r2SCAN predicts that Mo3Ga3B (Imm2) has an E_f of 0.18 eV per atom.
PBEsol predicts that CdIn2GeAs4 (I-42m, tetragonal) has an E_f of -0.13 eV per atom.
r2SCAN predicts that LuPdAu3 (Cm, monoclinic) has an E_f of -0.68 eV per atom.
LDA predicts that TiCoGa2 (Cmcm, orthorhombic) (remark: doubtful: it includes the strain energy of another functional's geometry) has an E_f of -0.47 eV per atom.